cobalt nickel silicide (CoNi7Si8) (space group P-1, no. 2) by r2SCAN → magnetic moment 0.00 μB per atom
niobium platinum telluride (Nb2PtTe7) (space group C2/m, no. 12) by r²SCAN+D4 → magnetic moment 0.00 μB per atom